Simulation summary

- TaNbAsP (space group Cm, no. 8), Zr substitutional on Nb (Zr_Nb) (next to 2 As and 4 P), -0.75% biaxial strain in the (010) plane (indexed on the ordered cell), 25% Zr doping: PBE lattice constant a 11.99 Å, lattice constant b 3.493 Å, lattice constant c 6.714 Å, mean distance from the doped site to its 6 nearest neighbours 2.639 Å, change in volume per atom 1.259 %
- hcp Cu (space group P63/mmc), Zn substituting for Cu, under -1.2% of biaxial strain in the (0001) plane, 6.25% Zn: PBEsol lattice constant a 2.501 Å
- gold sesquioxide (space group Fdd2, no. 43), N substitutional on O (N_O) (2-fold site), 16.7% N doping: PBE (remark: doubtful) lattice constant a 10.69 Å, lattice constant b 13.02 Å, mean distance from the doped site to its 2 nearest neighbours 1.961 Å
- W4S7Se (space group P3m1), Cl substituting for S (site 7 of 7), 1 in 21: r2SCAN+D3(BJ) lattice constant a 3.184 Å, lattice constant c 24.98 Å, mean distance from the doped site to its 3 nearest neighbours 2.542 Å, change in volume per atom 0.085 %
- Zr2InC MAX phase (space group P63/mmc), Sn substituting for In, 1 in 8: r2SCAN lattice constant a 3.365 Å, lattice constant c 14.98 Å, mean distance from the doped site to its 12 nearest neighbours 3.264 Å, change in volume per atom -0.251 %
- CoNiAl₂ (space group Fm3̄m, no. 225), Ag substitutional on Co (Ag_Co), 1/8 substitution: PBE lattice constant a 5.802 Å, mean distance from the doped site to its 8 nearest neighbours 2.608 Å, change in volume per atom 2.310 %
- FeVTe₄ (space group P6̄m2, no. 187): rev-vdW-DF2 lattice constant a 3.582 Å, lattice constant c 13.09 Å
- Li₂AuGa (space group F4̄3m, no. 216), Al substitutional on Ga (Al_Ga), 1/8 substitution: r2SCAN lattice constant a 6.159 Å, mean distance from the doped site to its 8 nearest neighbours 2.664 Å, change in volume per atom -0.161 %
- HfTi₃N₄ (space group R3̄m, no. 166), Zr substitutional on Hf (Zr_Hf), 1/4 substitution: PBEsol lattice constant a 3.037 Å, lattice constant c 29.61 Å, mean distance from the doped site to its 6 nearest neighbours 2.228 Å, change in volume per atom 0.215 %
- MgGaAlO₄ (space group Imma, no. 74), Bi substitutional on Mg (Bi_Mg), 1/4 substitution: PBE lattice constant a 5.872 Å, lattice constant b 6.060 Å, lattice constant c 8.610 Å, mean distance from the doped site to its 4 nearest neighbours 2.236 Å, change in volume per atom 6.632 %
- Sb2S3 (space group Pnma), P substituting for S (2-fold site), 4.17% P: PBE+D3(BJ) lattice constant a 11.19 Å, lattice constant b 3.834 Å, lattice constant c 10.88 Å, mean distance from the doped site to its 2 nearest neighbours 2.607 Å, change in volume per atom -0.292 %
- Li₂PbGeS₄ (space group I4̄2m, no. 121), Al substitutional on Ge (Al_Ge), 1/4 substitution: r2SCAN lattice constant a 6.462 Å, lattice constant c 8.015 Å, mean distance from the doped site to its 4 nearest neighbours 2.242 Å, change in volume per atom 0.117 %
- GeSiO4 (space group I41md), In substituting for Ge, 1 in 6: PBEsol lattice constant a 6.162 Å, lattice constant c 5.650 Å, mean distance from the doped site to its 6 nearest neighbours 2.049 Å, change in volume per atom 3.522 %
- Cd3ZnTe4 (space group P-43m): PBE lattice constant a 6.486 Å
- Sn₂SeTe (space group P4/mmm, no. 123): LDA lattice constant a 4.288 Å, lattice constant c 6.045 Å, density 6.633 g/cm³, mean distance to the nearest neighbour 3.022 Å, mean distance from Sn to its 6 nearest neighbours 3.029 Å
- Cd2ZnSTe2 (space group P3m1), Ga substituting for Zn, 1 in 4: PBEsol lattice constant a 4.347 Å, lattice constant c 10.66 Å, mean distance from the doped site to its 4 nearest neighbours 2.703 Å, change in volume per atom 1.613 %
- Au₅CuSn₆ (space group P3̄m1, no. 164): PBEsol lattice constant a 4.303 Å, lattice constant c 16.30 Å, density 11.19 g/cm³, mean distance to the nearest neighbour 2.746 Å, shortest distance between two atoms 2.566 Å
- Ba₂LaCu₃O₆ (space group P4/mmm, no. 123), Rb substitutional on Ba (Rb_Ba), 1/4 substitution: PBEsol lattice constant a 3.892 Å, lattice constant c 11.91 Å, mean distance from the doped site to its 8 nearest neighbours 2.882 Å, change in volume per atom -0.447 %
- alpha-gallium(III) fluoride: PBEsol lattice constant a 4.963 Å, lattice constant c 13.29 Å [experiment: a = 5, c = 12.97 Å (VF3 type)]
- LuPdIn (space group P31m): r2SCAN lattice constant a 7.626 Å, lattice constant c 3.713 Å
- HfZr₂N₃ (space group P3̄m1, no. 164), O substitutional on N (O_N) (next to 3 Hf and 3 Zr), 1/12 substitution: PBEsol lattice constant a 3.206 Å, lattice constant c 7.861 Å, mean distance from the doped site to its 6 nearest neighbours 2.330 Å, change in volume per atom 0.098 %
- spinel ZnCr2S4 (space group Fd-3m): PBE lattice constant a 10.03 Å, density 3.914 g/cm³, mean distance to the nearest neighbour 2.370 Å, mean distance from Zn to its 4 nearest neighbours 2.356 Å [experiment: a = 9.986 Å (spinel), density 4.04 g/cm³ (kalininite)]
- Pd (space group Fm-3m): PBEsol lattice constant a 3.875 Å, density 12.15 g/cm³, mean distance to the nearest neighbour 2.740 Å, mean distance from Pd to its 12 nearest neighbours 2.740 Å [experiment: a = 3.875 Å (corrected for zero-point effects), density 12 g/cm³ (near STP)]
- Pt8Ge3Si5 (space group Cm): r2SCAN lattice constant a 11.36 Å, lattice constant b 7.301 Å, lattice constant c 8.273 Å